We ran HSE06 on r²SCAN geometries on an O atom (bonded to 2 Ga and 1 Zn at 1.86 to 2.02 Å) in low-density amorphous InGaZnO4 (5.24 g/cm³) (pristine structure from quench run 4) (remark: such values missed their lab check; a learned potential made the glass) and found that its quadrupole coupling C_Q of ¹⁷O is 5.23 MHz.